A neutral Te interstitial in LaAuSTe (Pbcm) (32-atom cell, from the pure elements) was studied in HSE06 hybrid DFT (remark: doubtful: it includes the strain energy of another functional's geometry), where its defect formation enthalpy ΔHf equals 2.37 eV.